Computed values

- amorphous multicomponent oxide with In, Ga and Zn cations in a mole ratio of 1:1:2, O atom (bonded to 1 Ga and 2 Zn; 3.31 Å from the defect) at an O vacancy (charge +2; the missing O was bonded to 2 Ga and 1 Zn; nearest metals Zn at 2.6 Å, Ga at 2.9 Å, Ga at 3.0 Å, Zn at 3.1 Å and Zn at 3.2 Å): LAK on r2SCAN geometries (remark: such values missed their lab check; a learned potential made the glass; includes a lasting rearrangement of the glass) C_Q(¹⁷O) 3.90 MHz
- reaction Al(C2H5)2(acac)* → Al(C2H5)(acac)* + C2H5* on Al-terminated Ni2Al3(10-11), acac: acetylacetonate: optB88-vdW//rev-vdW-DF2 (remark: this method puts whole depositions too far uphill) reaction energy at infinite separation of the adsorbed species -0.45 eV
- CH2C(ads) → CHC(ads) + H(ads) on NiSi(010) (Ni/Si termination, b < a < c): optB88-vdW//rev-vdW-DF2 (remark: not checked against measurements) reaction energy at infinite separation of the adsorbed species 0.68 eV
- Zn-site-doped InGaZnO4 (R3m, Zr/(Zr + Zn) = 4 at.%, N_Zr = 4.9×10²⁰ cm⁻³), crystal with Ga and Zn in separate layers, periodic array of neutral dopants, at the undoped r2SCAN lattice, no spin-orbit coupling: LAK on r2SCAN geometries (remark: the same calculation in HSE06 missed its lab check) calculated Δ(EC − EV) on doping for the host-like band edges 0.013 eV
- layered hexagonal AlN alloyed with Zn and Ti (16.7% and 16.7% of the cation sublattice, respectively), flat layers imposed, clamped to the wurtzite phase's (0001) plane at -3% biaxial strain, one quasi-random Al32Zn8Ti8N48 cell: DFT (r2SCAN) (remark: not checked against measurements) cell length a 3.073 angstrom, c lattice parameter 4.810 angstrom
- amorphous SiO2 on monolayer MoS2, S atom (bonded to 3 Mo at 2.35 to 2.36 Å; 1.0 Å from the defect's centre; 1.6 Å into the monolayer MoS2 from the interface) at an S vacancy (charge 0; 1.5 Å into the monolayer MoS2 from the interface) in a stack: r2SCAN ΔSCF on HSE06+D3(BJ) geometries (remark: atoms' shifts narrowly missed their lab check; one small model of the interface; includes a wider rearrangement of the stack; atoms move off their sites) S 2p chemical shift relative to the same atom in the absence of the defect -0.09 eV
- amorphous oxide of In and Zn in the atomic ratio 1:3, O atom (bonded to 4 Zn; 2.75 Å from the defect) at an O vacancy holding one H (charge -1; as H on metal; the missing O was bonded to 1 In and 3 Zn; nearest metals Zn at 1.9 Å, Zn at 2.0 Å, Zn at 2.1 Å, In at 2.2 Å and Zn at 3.1 Å): LAK on r2SCAN geometries (remark: such values missed their lab check; a learned potential made the glass; it may ionize in a larger cell; metals trap two of the electrons, and in HSE06 such forms are almost never as stable as charge +1) C_Q(¹⁷O) -1.63 MHz
- 4H-silicon carbide, pair made of an Al-for-Si substitution and a Be-for-Si substitution, in its lowest form at each charge: DFT (r2SCAN) (remark: the spin is unsure; its two charges lie on unlike sites or axes; not checked against measurements) (0/1-) defect level above the top of the valence band 0.23 eV, ∂(ε(0/-1) − E_VBM)/∂P 2 meV/GPa, ∂(E_CBM − ε(0/-1))/∂P 0 meV/GPa
- gas-phase oxidative addition IrCp(CO) + Cl2 → IrCpCl2(CO): ωB97X-D3(BJ) net atomic charge of Ir in the product from Hirshfeld population analysis 0.22 e
- Ti5Si3 (space group P63/mcm), He trapped at a vacancy of Si, He next to 2 Ti: RPBE on rescaled r2SCAN geometries (remark: not checked against measurements) binding energy Eb between the vacancy and the He interstitial (zero-point vibrations omitted, positive if binding is favourable) 0.90 eV, He–vacancy binding energy (relative to interstitial He, positive for attraction, with r2SCAN ZPE correction) 0.90 eV
- monoclinic hafnia (space group P2_1/c, No. 14), pair made of a Ta-for-Hf substitution and a Zr-for-Hf substitution, charge 0, spin 1/2, about C1 symmetry, nucleus: Ta with 7 O at 2.01 to 2.23 Å, part of the defect and with the most spin: PBEsol on HSE06 geometries (remark: transition-metal guests' couplings missed their lab check; the orbital term is left out, and may be large; the isotropic part lacks core polarization) dipolar hyperfine coupling constant of ¹⁸¹Ta (T in A∥ = a_iso + 2T) 68.0 MHz
- monoclinic zirconium dioxide, pair made of a Ga-for-Zr substitution and a vacant O site, charge +2, spin 1/2, on the O site with 3 Zr at a mean 2.09 Å, about C1 symmetry, nucleus: O with 1 Ga at 1.97 Å and 2 Zr at 2.18 to 2.68 Å, with the most spin: DD-PBE0 on HSE06 geometries ¹⁷O A_iso -48.7 MHz, A_dip(¹⁷O) (A∥ = A_iso + 2A_dip) -124 MHz, e²qQ/h for ¹⁷O -12.4 MHz, spin density integrated over the atom's Voronoi cell 0.823 electrons
- F solute atom at the [1-10]-axis Σ11 symmetric tilt CSL boundary on the (113) plane of fcc Al, one solute atom per 0.93 nm²: DFT (r2SCAN) (remark: not checked against measurements) free-surface segregation energy from its most stable form, off the lattice sites beside an empty Al site, in bulk Al (negative if bound) (solute left where the cleavage finds it) -1.59 eV
- beta-gallium(III) oxide, pair made of a Ca-for-Ga substitution and an In-for-Ga substitution, charge +1, spin 1, on the Ga site with 6 O at a mean 2.00 Å and the Ga site with 6 O at a mean 2.00 Å, about C1 symmetry, nucleus: Ga with 4 O at 1.80 to 1.90 Å, 3.88 Å from the atom with the most spin: PBEsol on HSE06 geometries (remark: the isotropic part lacks core polarization) A_iso(⁶⁹Ga) -30.2 MHz, ⁶⁹Ga anisotropic hyperfine parameter b (A∥ = a + 2b) 0.82 MHz
- alpha-cristobalite SiO2 (101) surface carrying 4.9 × 10¹⁴ single silanols/cm², band of the skeletal bend at Ru bonded to six C and O (mixed with the skeletal bend at C bonded to O and Ru; skeletal bend at CH bonded to two C and Ru; one mode per cell) at the reacting site after the step Ru(chd)(CO)3 → Ru(chd)(CO)2* + CO (chd = 1,3-cyclohexadiene), 1.6 nm² cell: r2SCAN+rVV10 (remark: the product may have lower forms) share of the assigned vibration in the band 27 %
- amorphous In-Ga-Zn oxide (In:Ga:Zn = 2:3:1), In atom (bonded to 5 O and 1 H; to 5 O without the defect; 1.96 Å from the defect) at interstitial H (charge -1; as H on metal; nearest metals In at 1.9 Å, In at 2.0 Å, Ga at 2.7 Å, In at 3.1 Å and Zn at 3.2 Å): HSE06 on r2SCAN geometries (remark: such values missed their lab check, which had only other elements; a learned potential made the glass; usually not the lowest form at this charge; includes a lasting rearrangement of the glass) ¹¹⁵In NQCC (C_Q) 183 MHz
- aqueous-phase scission of the silicon–oxygen bond in SiF3-OSiH3 (a molecular model for SiO2) by H3PO4, 2 further explicit waters, etchant at 1 mol/L, an alternative to the lowest path found, associative path: r2SCAN-D4/SMD//B3LYP-D4 (remark: this method missed its lab check) ΔG‡(25 °C, largest rise from reactants or any earlier minimum) 49.0 kJ mol⁻¹
- the reaction Si3H8* → SiH3SiH2SiH2* + H* on Ru/Si-terminated CsCl-type RuSi(110) precovered with 2.1 tmm per nm², 0.97 nm² cell, tmm: trimethylenemethane: optB88-vdW//rev-vdW-DF2 (remark: the same calculation in rev-vdW-DF2 missed its lab check on clean surfaces' barriers; the surface itself rearranges; an adsorbate has partly split) activation barrier for the back reaction starting from separately adsorbed products 1.45 eV
- vitreous Na2Si2O5, reaction Si-O + HF → Si-F + H-O of one molecule with one Si-O bond, at one 1.57 Å bond picked for a low transition state, with the attacked Si bonded to 4 O, and the leaving O to 1 Si and 3 Na at angles of 94°, 99° and 127° to the bond: PBE0-D3(BJ) on r2SCAN+rVV10 geometries (remark: a learned potential made the glass; the attacked bond doesn't fully break; a higher saddle may lie on the way) calculated Eg(Γ) at the transition state 5.99 eV
- WN (space group Pm-3m), Cd migration by the interstitial mechanism: optB86b-vdW on r2SCAN geometries (remark: not checked against measurements) activation energy for migration in three dimensions 4.68 eV, dissolution energy of Cd at the rate-limiting saddle point (reference: bulk cadmium) 9.15 eV, true interstitial energy above the ground-state configuration on a host lattice site 0.39 eV, Em for the direct interstitial mechanism, solute never residing on a host site 4.30 eV
- amorphous oxide of Ga and Zn in the atomic ratio 5:1, Ga atom (neighbours O at 1.81, 1.86, 1.94 and 2.18 Å; H at 1.68 Å; nearest metal Ga at 2.95 Å; 1.68 Å from the defect) at an O vacancy holding two H (charge +2; as one H on metal and a hydroxyl; the missing O was bonded to 3 Ga; nearest metals Ga at 1.9 Å, Ga at 2.0 Å, Ga at 2.1 Å, Zn at 3.0 Å and Ga at 3.1 Å): r2SCAN ΔSCF (remark: not checked against measurements; a learned potential made the glass; without the cell's charged background, about 0.2 eV higher per unit of positive charge) Ga 2p chemical shift in binding energy, referenced to the average of all Ga sites in the defect-free film 0.32 eV
- reaction Cu(hfac)2* → Cu(hfac)* + hfac* on Al/Cu-terminated η2-CuAl(001) (axes b < c < a), hfac: hexafluoroacetylacetonate: RPBE//rev-vdW-DF2 (remark: this method puts whole depositions too far uphill) reaction energy at infinite separation of the adsorbed species -1.23 eV
- gaseous CHFCl2, name: dichlorofluoromethane: binary-encounter-Bethe (BEB) theory on G0W0 levels//ωB97X-D3(BJ) (remark: not checked against measurements) total electron-impact ionization cross section Q_ion(100 eV) 9.43 Å², total electron-impact ionization cross section Q_ion(200 eV) 7.68 Å², total electron-impact ionization cross section Q_ion(500 eV) 4.59 Å², total electron-impact ionization cross section Q_ion(1000 eV) 2.80 Å²
- Ge on Si's site near the interface of SiO2 on Si0.75Ge0.25(001) strained to Si, 2.2 Å into the amorphous SiO2 from interface 1, at a site bonded to 4 O, Fermi level at the VBM of Si0.75Ge0.25, against Ge and Si: DFT (r2SCAN) (remark: one site in one model; not checked against measurements) formation energy of the 0 charge state 3.74 eV
- chlorinated α-Al2O3(0001) (terminal Cl density 5.1 nm⁻², bridging OH density 5.1 nm⁻²), reaction O-H* + ZrCl4 → O-ZrCl3* + HCl (first ligand exchange), 1.37 nm² cell: HSE06-D3(BJ)//r2SCAN+rVV10 (remark: not checked against measurements) reactant adsorption energy (negative if bound) -0.55 eV, reaction energy from separated reactants to separated products 1.06 eV, ΔE_rxn (separated reactants → separated products, best site found) 0.79 eV, net energy change for adsorption plus surface reaction, starting from separated reactants and excluding product desorption 1.32 eV
- amorphous multicomponent oxide with In, Ga and Zn cations in a mole ratio of 1:3:6, defect-free, quenched sample 8: HSE06 ΔSCF on r2SCAN geometries (remark: such values missed their lab check; a learned potential made the glass) mean O 1s − In 3d core-level binding energy difference minus that of crystalline In2O3 0.20 eV, change in the average O 1s − Ga 2p binding energy difference relative to crystalline β-Ga2O3 -0.26 eV, mean O 1s − Zn 2p core-level binding energy difference minus that of crystalline ZnO -0.28 eV
- amorphous In-Ga oxide (In:Ga = 2:1), O atom (bonded to 1 In and 2 Ga; 3.69 Å from the defect) at an O vacancy holding one H (charge +1; as H on metal; the missing O was bonded to 2 In and 1 Ga; nearest metals Ga at 1.9 Å, In at 2.3 Å, In at 2.6 Å, In at 3.2 Å and In at 3.4 Å): DFT (r2SCAN) (remark: such values missed their lab check; a learned potential made the glass) C_Q(¹⁷O) -3.76 MHz, ηQ 0.43
- process HF + GeF(OH)(SiH3)2 → GeF2(OH)(SiH3) + SiH4 in the aqueous phase, undissociated molecules at 1 mol/L in pure water, no explicit solvent: ωB97M-V/C-PCM//B3LYP-D4 (remark: checked against only a few measurements) ΔrG(25 °C) -67.2 kJ mol⁻¹
- aqueous reaction of H3PO4 with B(OH)2-OSi(OH)3 (a model cluster for borosilicate glass) that breaks the B–O bond, 6 further explicit waters, etchant at 1 mol/L, an alternative to the lowest path found, associative path: LC-ωPBE-D3(BJ)/SMD//B3LYP-D4 (remark: this method missed its lab check) ΔG‡(25 °C, largest rise from reactants or any earlier minimum) 63.0 kJ mol⁻¹
- ScAl (space group Pm-3m, No. 221), vacancy-mediated migration of Bi, on Al's site, paired with a vacancy of Al: DFT (r2SCAN) (remark: not checked against measurements; the whole cell distorts, so it may depend on the cell's size; an upper bound; activation energies built on it missed their lab check) activation energy for migration in three dimensions 2.69 eV, E_saddle,max (solute hops) − E_min (solute–vacancy pair) 1.94 eV
- zincblende Ge0.5Si0.5, Pd-for-Si substitution: hybrid DFT (HSE06) (remark: unreliable, as a larger cell changes the relaxation energy greatly) reorganization energy for hole capture by the q = -1 defect 0.17 eV
- Ti-N bond breaking by aqueous H3PO4 etchant on surface-oxidized Ti nitride (surface cluster model TiF3-NHTi(OH)3), 3 further explicit waters, etchant at 1 mol/L, a path on which the metal first binds the new group: PBE0-D3(BJ)/SMD//B3LYP-D4 (remark: this method missed its lab check; the change with temperature is unreliable; rough, as its top isn't a saddle; the metal has fewer neighbors than in many solids, so may react far more easily than its film; the metal may hold too few waters; ωB97M-V's barriers on metals are below measured ones; forms with a further bridge, which can be much lower, were left out) log10 of the reaction rate per bond in 1/s from the Eyring equation at 80 °C with 1 M etchant 7.5, log10 of the reaction rate per bond in 1/s from the Eyring equation at 160 °C with 1 M etchant 8.8